First-principles data

| formula | symmetry | theory | result |
|---|---|---|---|
| Pd₅Au₂In | I4/mmm | r²SCAN | bulk modulus 166 GPa |
| Zr₈Cu | I4/mmm | r²SCAN | permittivity at 633 nm (ε1) -7.8; permittivity at 633 nm (ε2) 18 |
| LaNiRhZn | R3m | r²SCAN | plasma frequency 4.53 eV; rms Fermi velocity 4.97 ×10⁵ m/s; resistivity times mean free path 12.4 ×10⁻¹⁶ Ω m²; lowest plasma frequency 3.20 eV; highest plasma frequency 5.06 eV; resistivity times mean free path along best axis 10.2 ×10⁻¹⁶ Ω m² |
| CsAgZrS3 | P21/m | r²SCAN+rVV10 | electron density of states mass 1.3 m_e; effective density of conduction states at 300 K 3.7e+19 per cm³; distance to the next conduction band 0.16 eV; hole mass 1.1 m_e; hole density of states mass 2.0 m_e; effective density of valence states at 300 K 7e+19 per cm³ |
| HoNiC₂ | Amm2 | r²SCAN | nearest neighbours (C–C) 1.37 Å; nearest neighbours (Ni–C) 1.92 Å; nearest neighbours (Ho–C) 2.61 Å |
| Ta₃S₄ | P6₃/m | r²SCAN | interband ε2 (3 eV) 11; interband ε2 (5 eV) 6.8 |
| SrCr₂F₆ | C2/m | r²SCAN+U | energy above hull 71 meV/atom; density 3.67 g/cm³ |
| Hf3SnB | Cmcm | r²SCAN | formation energy -0.57 eV per atom |
| ordered MoTe₁.₅Se₀.₅ | P3m1 | HSE | computed least direct gap 1.14 eV; computed band gap with spin-orbit coupling 0.94 eV; computed least direct gap with spin-orbit coupling 0.94 eV |
| Sr₂Ca₃Bi₄ | P2₁/c | HSE | computed least direct gap 0.34 eV; computed band gap with spin-orbit coupling 0.16 eV; computed least direct gap with spin-orbit coupling 0.24 eV |
| Ba₂Cu₃VS₆ | C2/c | r²SCAN | shear modulus 17.5 GPa; Young's modulus 46.1 GPa; Poisson ratio 0.32; density 4.46 g/cm³; hydrostatic bulk modulus 39.4 GPa; universal anisotropy index 0.38 |
| Fe₃Co₄ | R3̄m | r²SCAN | states at the Fermi level 0.46 per eV per atom |